A neutral Te atom on Si's site in clean Si(001)-(2×1) with its surface layer replaced by P (2.36 nm² cell) was studied in HSE06-D3(BJ)//r2SCAN+rVV10 (remark: r2SCAN+rVV10 missed its lab check; includes a rearrangement of the surface; its electronic state is in doubt), where its segregation energy from the ninth atomic layer to the fourth atomic layer (between the dimer rows) (negative if favourable) equals -0.45 eV.